Simulation summary

compound	system	functional	ground-state q_Bader(N) [e]	Bader charge difference Δq of N (defective minus pristine crystal) [e]
β-Si3N4	C_Si–H_i pair, charge -1, atom: N with 2 Si at 1.62 Å, 1.8 Å from the defect	DFT (r2SCAN)	-2.21	0.10